ZrHf₃O₂Te₂ [P3m1, No. 156]
functional: r2SCAN
density of states within about 0.2 eV of the Fermi level: 0.548 states/eV per atom
shear modulus (Hill average): 39.15 GPa
Young's modulus (Hill average): 106.5 GPa
elastic constant C11: 167.1 GPa
elastic constant C12: 110.0 GPa
elastic constant C13: 85.95 GPa

MoV₂Ti [Fm-3m, No. 225]
functional: LAK
density of states within about 0.2 eV of the Fermi level: 1.751 states/eV per atom
mean Fermi velocity: 3.476 10⁵ m/s

Cu₄IrTi [F-43m, No. 216]
functional: HISS
density of states within about 0.2 eV of the Fermi level: 0.640 states/eV per atom

LaPdCuGa [R3m]
functional: r2SCAN+SOC
density of states within about 0.2 eV of the Fermi level: 0.628 states/eV per atom
mean Fermi velocity: 4.662 10⁵ m/s

PdTe2 [P-3m1], -1.5% biaxial strain in the (10-10) plane
functional: MGGAC
density of states within about 0.2 eV of the Fermi level: 0.455 states/eV per atom
mean Fermi velocity: 6.227 10⁵ m/s

SeTe [C2/m, No. 12]
functional: r2SCAN-L
density of states within about 0.2 eV of the Fermi level: 0.332 states/eV per atom

Nb2CoCu [I4/mmm], -3% uniaxial strain along [110]
functional: r2SCAN
density of states within about 0.2 eV of the Fermi level: 0.813 states/eV per atom
energy relative to the unstrained cell: 11.96 meV/atom
uniaxial stress, positive in tension: -9.172 GPa

SnAlPd [R3m, No. 160], constrained to the PdInSn lattice
functional: PBEsol
density of states within about 0.2 eV of the Fermi level: 0.464 states/eV per atom
mean Fermi velocity: 6.686 10⁵ m/s

Pt₇Fe₂ [P-31m, No. 162], +1.5% [0001] uniaxial strain, lateral dimensions fixed
functional: MS2
density of states within about 0.2 eV of the Fermi level: 0.835 states/eV per atom
spin polarisation near the Fermi level: -22.18 %
largest spin moment on one atom: 3.263 μB

Sn₄Ti₅Hf [P4/m, No. 83], ε_biax = +1.5% in the (001) plane, all other strains zero
functional: revTPSS
density of states within about 0.2 eV of the Fermi level: 0.941 states/eV per atom

Ru₈Nb [I4/mmm, No. 139]
functional: PBEsol
density of states within about 0.2 eV of the Fermi level: 1.128 states/eV per atom

IrPbF₆ [R-3, No. 148]
functional: r2SCAN
density of states within about 0.2 eV of the Fermi level: 0.843 states/eV per atom
spin polarisation near the Fermi level: -99.69 %
largest spin moment on one atom: 0.693 μB